Simulation summary

Compound  Case  Theory  Remark  Result
atomic H adsorbed on Al/Ni-terminated NiAl(110) precovered with 1.8 Ni(Cp) per nm²  1.64 nm² cell  RPBE//rev-vdW-DF2  the same calculation in rev-vdW-DF2 missed its lab check on clean surfaces; the clean surface's cell may differ in width  change in adsorption energy from the clean surface (positive if weaker) -0.07 eV
clean Si0.5Ge0.5(100)-p(2×2) with buckled dimers  methylsilane adsorbed, 1.22 nm² cell  transition-state theory on r2SCAN+rVV10  not checked against measurements; one random arrangement of the alloy  Arrhenius activation energy of molecular desorption (250 °C) 0.53 eV; log10 of the prefactor of molecular desorption in s⁻¹ (250 °C) 15.7; log10 of the rate constant of molecular desorption in s⁻¹ (150 °C) 9.4; log10 of the rate constant of molecular desorption in s⁻¹ (250 °C) 10.6; log10 of the rate constant of molecular desorption in s⁻¹ (350 °C) 11.4; log10 of the rate constant of molecular desorption in s⁻¹ (450 °C) 12.0
fcc Cu(111) / Y-terminated CrB-type YSi(010) junction  listed from the bottom up, matched at 6:2 surface cells, strained by up to 1.1%, close-packed rows parallel  r2SCAN + Landauer transport  this method missed its lab check on sharp joins of pure metals; an idealized interface  specific resistance 3.48 fΩ m²; mean electron reflection probability (incident from the lower Cu) 84.4 %; mean electron reflection probability (incident from the upper YSi) 37.1 %; Landauer conductance per area 0.1747 ×10¹⁵ S/m²
Mg-doped wurtzite ZnO with Mg on 66.7% of cation sites  (0001) film at +1% biaxial strain, one quasi-random Mg32Zn16O48 cell, uniform polarization reversal through the layered hexagonal structure  DFT (PBEsol)  the same calculation in r2SCAN+rVV10 missed its lab check; real films switch at far lower fields  intrinsic coercive field from the path's steepest slope (forward) 12.9 MV/cm; intrinsic coercive field from the path's steepest slope (backward) 12.9 MV/cm
a Si dangling bond (backed by three O) near the interface of SiO2 on Si(001) (model 4)  3.3 Å into the amorphous SiO2 from interface 1  HSE06 hybrid DFT  one site in one model; its depth differs with its charge; this method missed its lab check; includes rebonding  mass-weighted displacement ΔQ between the charge states (+1/0) 9.1 amu^½ Å
isolated slab with 8 metal-atom layers built from bulk ferroelectric Pca21 Hf0.5Zr0.5O2 in the (011) orientation  polar axis c, Hf and Zr in alternate planes, at +1.5% biaxial strain, bare, faces named by its polarization as cut  r2SCAN+rVV10  not checked against measurements  in-plane stress along the cell's 5.33 Å edge (of the equally strained bulk crystal, positive if tensile) 5.83 GPa; in-plane stress perpendicular to the cell's 5.33 Å edge (of the equally strained bulk crystal, positive if tensile) 4.96 GPa; in-plane shear stress magnitude along the cell's 5.33 Å edge (of the equally strained bulk crystal) 0.04 GPa
reduced-density amorphous InGaZnO4 (ρ = 5.24 g cm⁻³)  O atom (neighbours Ga at 1.82 Å (which has 4 O), Zn at 2.09 Å (5 O), In at 2.15 Å (4 O); 3.84 Å from the defect) at interstitial H (charge -1; as H on metal; nearest metals In at 1.9 Å, In at 2.1 Å, Ga at 3.1 Å, Zn at 3.3 Å and Zn at 3.5 Å)  r2SCAN meta-GGA  such values missed their lab check; a learned potential made the glass; usually not the lowest form at this charge  quadrupole coupling C_Q of ¹⁷O 3.89 MHz; field-gradient asymmetry η 0.74
SrTiO3 (perovskite, 4 f.u. cell, 1 Zr in place of Ti)  (001) film clamped to the lattice of SrVO3, space group P4, pseudocubic axes a ≤ b  r2SCAN+rVV10  not checked against measurements; for one orientation of the dopants  lattice constant a 3.818 Å; lattice constant b 3.818 Å; lattice constant c 4.100 Å; volume per formula unit 59.77 Å³; mean bond angle at the anions that join octahedra 165.9 degrees